First-principles data

DFT-PBEsol predicts that the (100) facet of Al₃Pt₂Sr₂ (space group C2/m) (4.9 Å film) has a surface energy γ of 0.99 J m⁻².
r²SCAN+D3(BJ) predicts that an atomically thin sheet of HfS₂ (space group R3̄m) (2 layers) has a VBM depth below vacuum of 6.69 eV.
HISS gives the (110) facet of InRu₃Nb₂ (space group P4/mmm) (4.5 Å film) (remark: doubtful: it includes the strain energy of another functional's geometry) a surface energy γ of 2.14 J m⁻².
DFT-r2SCAN predicts that an Al-on-Ga substitution (site 2 of 3) in Ga₆Fe₆Sc (space group C2/m) (1 in 12) has an electronic DOS in a window of about ±0.4 eV centered on the Fermi energy of 0.467 states/eV per atom, a spin polarization ratio near the Fermi energy of 0.19 %, a total spin moment per cell of 25.71 μB and a maximum local spin moment of 2.449 μB.
r²SCAN+D3(BJ) gives Mo substituting for W (site 1 of 3) in TaW3Se7Te (space group P3m1) (16.7% Mo) a cell length a of 3.356 Å, a c-axis length of 26.38 Å, a doped-site bond distance d_avg, averaged over the 6 nearest neighbours of 2.536 Å and a ΔV_atom/V_atom of -0.067 %.
DFT-HSE06 gives ScLu₂Mg₃N₃O₃ (space group C2/m) a modulus of rigidity (Hill average) of 135.4 GPa, a modulus of elasticity (Hill average) of 322.9 GPa, a mixing energy relative to MgScNO and MgLuNO in the P4/mmm structure of 9.638 meV atom⁻¹, a Voigt-Reuss-Hill Poisson ratio ν_VRH of 0.193, a longitudinal wave velocity of the polycrystalline aggregate of 7.268 km/s and a vt (polycrystal) of 4.484 km/s.
DFT-HSE06 predicts that the (110) facet of Ni₂PtCo₂ (space group I4/mmm) (5.5 Å film) (remark: doubtful: the run may have ended in a false, metastable or unconverged electronic or spin state) has a work function Φ of 4.69 eV.
DFT-r2SCAN gives Bi₃Cs₃S₃TeSe₂ (space group Cm) a formation energy of -0.87 eV per atom.
DFT-r2SCAN predicts that a neutral vacancy on the Si sublattice in Sr₅Si₂Bi (space group I4/mcm) (32-atom cell) has a maximum host-atom displacement of 0.222 Å.
PBEsol+DMFT gives a Ge-on-Al substitution in AlFe₃ (space group Fm3̄m) (1 in 8) a largest paramagnetic-state d-shell local moment at long times of 2.307 μB and a largest instantaneous d-shell magnetic moment of 2.602 μB.
DFT-HSE06 gives CrMgRbCsH₆ (space group P3m1) a computed band gap of 2.00 eV.
DFT-r2SCAN gives a Sc-on-Zn substitution in lithium niobate-type ZnGeO₃ (1 in 8) a cell length a of 5.056 Å, a c-axis length of 13.21 Å, a doped-site bond distance d_avg, averaged over the 3 nearest neighbours of 2.036 Å and a ΔV_atom/V_atom of 2.873 %.
DD-r²SCANH predicts that SnFrBr₃ (space group Pm3̄m) has a computed largest energy gap near the Fermi level of 1.604 eV and a computed electronic gap between occupied and empty levels of 1.604 eV.
DFT-PBEsol gives the (100) surface of FrLiMgTe2 (space group I-4m2) (6.9 Å film) (remark: doubtful: the cells may differ in a second way, such as a distortion that only some of them made, so their differences needn't come from the stated change) a VBM depth below vacuum of 4.33 eV.
DFT-HSE06 gives AuAgFr₂Cl₆ (space group I4/mmm) a volume per atom of 32.9 Å³ per atom.
HISS gives a film, in (100) orientation, of In₂Sr₂O₅ (about 14 Å thick (on the ordered crystal's own axes)) a VBM depth below vacuum of 5.05 eV.
DFT-PBEsol predicts that a Sr-on-Rb substitution (site 3 of 3) in Zn₂KRb₃Ge₂ (space group Pm) (1 in 12) has a computed electronic gap between occupied and empty levels of 0.000 eV.
HSEsol+SOC predicts that the (001) facet of AlPtLu (space group Pnma) (11.5 Å film) has an electronic DOS in a window of about ±0.2 eV centered on the Fermi energy of 0.482 states/eV per atom.
DFT-HSE06 gives a Co-on-Ni substitution in GaNi₄Sc (space group F4̄3m) (1 in 16) an electronic DOS in a window of about ±0.4 eV centered on the Fermi energy of 0.500 states/eV per atom.
N12 gives a Bi-on-Se substitution in a sheet of Mo₂SSeTe₂ (1 in 6) (remark: doubtful) a work function Φ of 4.75 eV.
DFT-PBEsol predicts that Sn₂Pd₃Au₂ (space group C2/m) has a softest optical mode frequency at q = 0 (negative if unstable) of 54.60 cm^-1.
SevenNet-l3i5 (machine-learned potential) gives Pd₃MnMg₂ (space group P3̄m1) (remark: not the ground state) a modulus of rigidity (Hill average) of 14.80 GPa, a modulus of elasticity (Hill average) of 42.43 GPa, a stiffness matrix element C11 of 150.4 GPa, a stiffness matrix element C12 of 90.18 GPa, a stiffness matrix element C13 of 76.63 GPa and a stiffness matrix element C33 of 166.6 GPa.
DFT-PBEsol predicts that the (010) facet of MoW₂ (space group Cmcm) (13.3 Å film) has an electronic DOS in a window of about ±0.2 eV centered on the Fermi energy of 0.676 states/eV per atom.
DFT-HSE06 predicts that the (101) facet of WNb₄Si₃ (space group I4/mcm) (9.0 Å film) (remark: doubtful: it includes the strain energy of another functional's geometry) has a surface energy γ of 2.47 J m⁻².